{"compound": "amorphous phase of InGaZnO₄ (270 K/ps quench)", "system": "In atom (neighbours O at 2.14, 2.16, 2.25 and 2.27 Å; nearest metal Ga at 3.06 Å; 2.02 Å from the defect) with the most spin in its sphere at an O vacancy holding one H (charge 0; as H on metal; the missing O was bonded to 2 In and 1 Ga; nearest metals In at 2.0 Å, Zn at 2.2 Å, Zn at 2.6 Å, Zn at 2.7 Å and Ga at 2.9 Å)", "method": "LAK on r2SCAN geometries", "remark": "not checked against measurements; a learned potential made the glass; it may ionize in a larger cell; the isotropic part lacks core polarization", "isotropic ¹¹⁵In HFCC [MHz]": 6178, "principal hyperfine parameter Aii of ¹¹⁵In (smallest in magnitude) [MHz]": 6102, "A_mid(¹¹⁵In) (hyperfine principal value of intermediate magnitude) [MHz]": 6108, "¹¹⁵In A-tensor principal value (largest by absolute value) [MHz]": 6324}